PBEsol run on Cu2CaS2(11-20) (P-3m1), 3.8 Å film finished: surface energy = 0.62 J/m2
HSE06 run on Pb2IrNaO6 (R3), neutral H at an interstitial site (H_i), 40-atom cell, from the pure elements (remark: doubtful: it includes the strain energy of another functional's geometry) finished: formation enthalpy = -1.09 eV